Calculated properties

At the PBEsol level, Al/F co-substituted rutile TiO₂ (1 Ti-site Al and 1 O-site F per 8 f.u.) (lowest arrangement found, (110) film at -2% biaxial strain, space group Cm) (remark: not checked against measurements) shows a strain energy relative to the unstrained cell of 44.1 meV per formula unit and a mean in-plane stress σ∥ (tension positive) of -11.6 GPa. At the PBEsol level, CaZrO₃ perovskite ((110) film at 0% biaxial strain, space group P-1) (remark: not checked against measurements) shows a strain energy relative to the unstrained cell of 10.0 meV per formula unit and a mean in-plane stress σ∥ (tension positive) of -0.3 GPa. According to PBEsol, Mg-substituted rutile TiO₂ (8-f.u. supercell, 1 Mg_Ti, 1 oxygen vacancy) (lowest arrangement found, (110) film clamped to the lattice of IrO2, space group Cm) (remark: not checked against measurements; for one orientation of the dopants; its symmetry isn't settled) has a strain energy relative to the unstrained cell of 90.5 meV per formula unit, a mean in-plane stress σ∥ (tension positive) of 2.4 GPa, an in-plane lattice-mismatch strain via basal parameter a (negative if compressive) of -2.97 % and an in-plane epitaxial strain applied through c (positive for tension) of 6.09 %. At the PBEsol level, SrTiO₃ perovskite ((111) film clamped to the lattice of SrRuO3, space group R3c) (remark: not checked against measurements) shows a strain energy relative to the unstrained cell of 0.3 meV per formula unit, a mean in-plane stress σ∥ (tension positive) of 0.5 GPa and an applied biaxial strain (positive for tension) of 0.19 %.